[r2SCAN+rVV10] clean GaAs(110), surface As atom (bonded to 3 Ga, and to F of the adsorbate; 0.4 Å below the adsorbate-free surface's top heavy atom) beside reacted XeF2 (split into Xe (with no bond to the surface), F (on Ga) and F (on As)), surface coverage 0.74 nm⁻² (remark: other products may be lower): minimum bond distance r_min(As–Ga) = 2.45 angstrom, largest bond length d(As–Ga) = 2.55 angstrom, arsenic–fluorine bond distance to the adsorbate = 1.77 angstrom